Computed values

Crystal	System	Functional	Remark	Thermochemical threshold at 0 K [eV]
Co₂(CO)₈(g) + e⁻ → Co(CO)₄⁻(g) + Co(CO)₄(g)	-	r2SCAN-D4//ωB97X-D3(BJ)	not checked against measurements	-1.72
the gas-phase dissociative electron attachment e⁻ + GaMe2(nPr) → GaMe2 + nPr⁻	-	B2GP-PLYP-D3(BJ)//ωB97X-D3(BJ)	not checked against measurements	3.17
gas-phase dissociative ionization e⁻ + GaMeF → GaMe + F⁺ + 2 e⁻	-	CCSD(T)//ωB97X-D3(BJ)	not checked against measurements	21.33
gas-phase dissociative electron attachment e⁻ + MoCl(OMe) → Mo(OMe) + Cl⁻	-	B2GP-PLYP-D3(BJ)//ωB97X-D3(BJ)	not checked against measurements	0.86
TeCl + O⁻ channel of DEA to gaseous TeOCl	-	r2SCAN-D4//ωB97X-D3(BJ)	not checked against measurements	2.37
ion-pair production in the gas phase (e + BCl(OH)₂ → BCl(OH)⁺ + OH⁻ + e)	-	r2SCAN-D4//ωB97X-D3(BJ)	not checked against measurements	11.63
gas-phase dissociative ionization e⁻ + RuCpEt(CO) → RuEt(CO) + Cp⁺ + 2 e⁻	-	PBE0-D3(BJ)//ωB97X-D3(BJ)	not checked against measurements	12.25
reaction Co(SiH₃)(CO)₄(g) + e⁻ → Co(CO)₄(g) + SiH₃⁺(g) + 2e⁻	-	r2SCAN-D4//ωB97X-D3(BJ)	not checked against measurements; the double hybrid and the other functionals disagree	10.84
gas-phase dissociative ionization e⁻ + SiMe3(SMe) → SiMe3 + SMe⁺ + 2 e⁻	-	PBE0-D3(BJ)//ωB97X-D3(BJ)	not checked against measurements	12.85
gas-phase ion-pair formation e⁻ + AlH(NMe2) → AlH⁺ + NMe2⁻ + e⁻	-	r2SCAN-D4//ωB97X-D3(BJ)	not checked against measurements	10.23
gas-phase dissociative electron attachment e⁻ + SiMe2(SiH3) → SiMe2 + SiH3⁻	-	PBE0-D3(BJ)//ωB97X-D3(BJ)	not checked against measurements	1.14
gas-phase dissociative ionization e⁻ + HCOOMe → O2CH + CH3⁺ + 2 e⁻	parent molecule: methyl formate	PBE0-D3(BJ)//ωB97X-D3(BJ)	-	13.66
gas-phase dissociative electron attachment e⁻ + AlCl2(NEt2) → AlCl2 + NEt2⁻	-	r2SCAN-D4//ωB97X-D3(BJ)	not checked against measurements	3.04
ion-pair production in the gas phase (e + GaCl₂(NH₂) → GaCl₂⁺ + NH₂⁻ + e)	-	ωB97M-V//ωB97X-D3(BJ)	not checked against measurements	11.13
gas-phase dissociative ionization e⁻ + BMe2(OAc) → BMe(OAc) + CH3⁺ + 2 e⁻	-	ωB97M-V//ωB97X-D3(BJ)	not checked against measurements	13.28
the gas-phase dissociative electron attachment e⁻ + SiH2(SH) → SiH(SH)⁻ + H	-	PBE0-D3(BJ)//ωB97X-D3(BJ)	not checked against measurements	1.42
gas-phase dissociative electron attachment e⁻ + ZnEt2(NHMe2) → ZnEt(NHMe2)⁻ (as loosely held pieces) + C2H5	-	r2SCAN-D4//ωB97X-D3(BJ)	not checked against measurements	2.08
P(OH) + O⁻ channel of DEA to gaseous PO(OH)	-	ωB97M-V//ωB97X-D3(BJ)	not checked against measurements	5.74
the gas-phase ion-pair formation e⁻ + Se(CF3)Cl → SeCl⁻ + CF3⁺ + e⁻	-	CCSD(T)//ωB97X-D3(BJ)	not checked against measurements	9.13
gas-phase dissociative ionization e⁻ + SnH2(NMe3) → SnH(NMe3)⁺ + H + 2 e⁻	-	r2SCAN-D4//ωB97X-D3(BJ)	not checked against measurements	8.66
reaction WO₃(g) + e⁻ → WO₂⁺(g) + O(g) + 2e⁻	-	ωB97M-V//ωB97X-D3(BJ)	not checked against measurements	14.83
appearance of H⁺ from gaseous AlH₂(OH₂) under electron impact (co-products: AlH(OH₂) + 2 e⁻)	-	PBE0-D3(BJ)//ωB97X-D3(BJ)	not checked against measurements; a structure keeps a stray imaginary mode	15.97
the gas-phase ion-pair formation e⁻ + MeCH=NH → CH3CNH⁺ + H⁻ + e⁻	parent molecule: ethanimine	CCSD(T)//ωB97X-D3(BJ)	not checked against measurements	9.55
reaction CoClBr₂(g) + e⁻ → CoBr₂⁻(g) + Cl(g)	-	r2SCAN-D4//ωB97X-D3(BJ)	not checked against measurements	0.00